Calculations on a neutral Al vacancy (V_{Al}) (site 4 of 4) in Al₃P₂Sb (space group P4̄m2) (periodic cell with 48 atoms) with hybrid DFT (HSE06) yield a calculated widest gap in the density of states around E_F of 0.277 eV and a calculated E_LUMO − E_HOMO of 0.000 eV.

Calculations on MoWPt₄Ni₃ (space group Cm) with hybrid DFT (HSE06) yield an average DOS within approximately ±0.4 eV of the Fermi level of 0.369 states/eV per atom.

Calculations on a two-dimensional structure of ZrTiSnS₆ with hybrid DFT (HSE06) yield a calculated widest gap in the density of states around E_F of 1.388 eV and a calculated E_LUMO − E_HOMO of 1.388 eV.

Calculations on KRuO₃ (space group R3̄m) with DFT (r2SCAN) yield an average volume per atom of 14.2 Å^3/atom.

Calculations on Ir4Pt4Cu3Ni3 (space group P1) with HISS (remark: doubtful: it includes the strain energy of another functional's geometry) yield an energy of mixing ΔE_mix (reference states: Ir₂Pt₂Cu₃ and Ir₂Pt₂Ni₃, both in space group C2/m) of 181.1 meV per atom.

Calculations on a neutral K vacancy (V_{K}) (8-fold site) in K₃CrO₈ (space group I4̄2m) (periodic cell with 24 atoms) with DFT (r2SCAN) yield a largest on-site spin moment of 1.166 Bohr magnetons.

With mBEEF, we obtain for CaNiSi₂ (space group Cmcm) an average DOS within approximately ±0.2 eV of the Fermi level of 0.383 states/eV per atom.

With hybrid DFT (HSE06), we obtain for BaZnSe₂ (101) (space group P4₂/m) (film 8.5 angstroms in thickness) a CBM depth below vacuum of 2.89 eV.

Calculations on Pd₄Te (space group P4̄2₁c) with hybrid DFT (HSE06) yield a calculated band gap E_g of 0.00 eV.

Calculations on Ni at the Au position (Ni_{Au}) in Au₂Cu₃ (space group P4/m) (1 in every 12 substituted) with r2SCAN+rVV10 (remark: doubtful: it includes the strain energy of another functional's geometry) yield a ΔE_sub of 0.32 eV.

With DFT (r2SCAN), we obtain for a neutral Li interstitial defect (Liᵢ) in BaMg₂As₂ (space group I4/mmm) (periodic cell with 45 atoms) a maximum host-atom displacement of 0.601 Å.

With DFT (r2SCAN), we obtain for a neutral Hf-on-Pd antisite (site 2 of 5) in HfMnPd14 (space group P4/mmm) (32-atom cell, from the pure elements) (remark: doubtful: it includes the strain energy of another functional's geometry) an E_form of -3.04 eV.

Calculations on Nb3MoRu (space group Cmcm) with hybrid DFT (HSE06) yield a calculated band gap E_g of 0.00 eV.

Calculations on Mg at the In position (Mg_{In}) in Sc₃Zn₂In (space group P4/mmm) (x_Mg = 25%) with DFT (r2SCAN) yield a length of lattice vector a of 3.334 Å, a lattice parameter c of 10.67 Å, an average distance from the dopant site to its 14 nearest neighbors of 3.256 Å and a lattice volume change on a per-atom basis of 0.245 %.

With r2SCAN-L, we obtain for Sb at the Si position (Sb_{Si}) in wurtzite-derived zinc silicon nitride (1 in every 8 substituted) (remark: doubtful: it includes the strain energy of another functional's geometry) a ΔE_sub of 6.16 eV.

With DFT (r2SCAN), we obtain for BaGe2Sb2 (space group C2/m) a length of lattice vector a of 7.519 Å, a b lattice parameter of 4.358 Å, a lattice parameter c of 9.628 Å, a calculated density of 5.735 g/cm³, a nearest-neighbor distance averaged over all atoms of 2.935 Å and an average distance from Ba to its 6 nearest neighbors of 3.473 Å.

With hybrid DFT (HSE06), we obtain for ordered BaSi₀.₇₅Ge₂.₂₅ (space group Cm) an average DOS within approximately ±0.4 eV of the Fermi level of 0.321 states/eV per atom.

Calculations on Ag₂AlBS₄ (space group C2) with hybrid DFT (HSE06) yield a CBM effective mass of 0.25 m_0.

With DFT (r2SCAN), we obtain for YScMn₂CSi₂ (010) (space group Cm) (film 7.4 angstroms in thickness) a calculated band gap E_g of 0.00 eV.

With DFT-PBEsol, we obtain for Ti₂Ta₂Zn (space group Fmmm) an average DOS within approximately ±0.2 eV of the Fermi level of 1.275 states/eV per atom.

With DFT-PBEsol, we obtain for SnGeC₃Si₇ (space group Cm) a formation enthalpy of 0.27 eV/atom.

Calculations on a neutral Au-on-Sc antisite defect (Au_{Sc}) (14-fold site) in Sc₄AuAg₂In (space group R3̄m) (32-atom cell, chemical potentials of the pure elements) with AM05 (remark: doubtful: it includes the strain energy of another functional's geometry) yield an E_form of 0.34 eV.

With DFT-PBEsol, we obtain for MoIr₈ (100) (space group I4/mmm) (film 16.3 angstroms in thickness) an average DOS within approximately ±0.2 eV of the Fermi level of 0.962 states/eV per atom.

Calculations on Mg at the Hg position (Mg_{Hg}) in ordered Cd₀.₅Hg₀.₅Te (space group P3m1) (1 in every 9 substituted) with DFT (r2SCAN) yield a length of lattice vector a of 4.632 Å, a lattice parameter c of 7.600 Å, an average distance from the dopant site to its 4 nearest neighbors of 2.805 Å and a lattice volume change on a per-atom basis of -0.274 %.